Calculated properties

vdW-DF-cx gives W substituting for Ti (6-fold site) in TaTi2C2Si (P-6m2) (25% W) a density of states within about 0.4 eV of the Fermi level of 0.389 states/eV per atom.

GGA-PBEsol predicts that Ti2CN (#12) has a density of states within about 0.4 eV of the Fermi level of 0.307 states/eV per atom.

GGA-PBEsol gives a neutral nitrogen monovacancy (next to 6 Hf) in Hf2Zr2CN3 (#187) (32-atom host supercell) a density of states within about 0.4 eV of the Fermi level of 0.287 states/eV per atom.

vdW-DF-cx gives hafnium replacing titanium in full-Heusler TiRu2Al (substitution level 1/8) (remark: doubtful) a density of states within about 0.4 eV of the Fermi level of 0.729 states/eV per atom.

GGA-PBE gives TiTaV2O8 (P2/m) a density of states within about 0.4 eV of the Fermi level of 0.475 states/eV per atom, a spin polarisation near the Fermi level of 93.46 % and a largest spin moment on one atom of 1.177 μB.

GGA-PBE gives a neutral tantalum monovacancy in zirconium tantalum carbide (ZrTa2C3) (#164) (24-atom host supercell) a density of states within about 0.4 eV of the Fermi level of 0.258 states/eV per atom.

revTPSS gives TaNbW2CN3 (#99) a density of states within about 0.4 eV of the Fermi level of 0.361 states/eV per atom.

GGA-PBE gives lead replacing germanium in iridium palladium germanide (IrPdGe) (#129) (substitution level 1/8) a density of states within about 0.4 eV of the Fermi level of 0.702 states/eV per atom.

GGA-PBE predicts that CoNi2Si4Ge2 (#44) has a density of states within about 0.4 eV of the Fermi level of 0.259 states/eV per atom and an energy of mixing from CoNi2Si6 and CoNi2Ge6 in the Immm structure of 34.15 meV/atom.

r²SCAN gives Hf4CN3 (#65) a density of states within about 0.4 eV of the Fermi level of 0.241 states/eV per atom.

GGA-PBEsol gives a neutral B vacancy in MoB4 (Immm) (40-atom cell) a density of states within about 0.4 eV of the Fermi level of 0.186 states/eV per atom.

r²SCAN predicts that MgAl (Pmma) has a density of states within about 0.4 eV of the Fermi level of 0.370 states/eV per atom and a highest zone-centre vibration of the computed cell of 313.1 cm⁻¹.